First-principles data

LAK on r²SCAN geometries predicts that an O atom (bonded to 1 In and 2 Ga; 2.90 Å from the defect) at an O vacancy holding two H (charge 0; as two H on metals; the missing O was bonded to 2 Ga and 2 Zn; nearest metals Ga at 1.8 Å, Zn at 2.1 Å, Ga at 2.7 Å, Zn at 2.7 Å and Zn at 3.6 Å) in InGaZnO4 (amorphous, low density, 5.24 g/cm³) (remark: such values missed their lab check; a learned potential made the glass; includes a lasting rearrangement of the glass) has a C_Q(¹⁷O) of 4.15 MHz.